First-principles data

Q: What does HSE06 hybrid DFT give for rhombohedral SmKSe₂ [R3̄m, #166]?
A: The largest spin moment on one atom is 5.225 μB.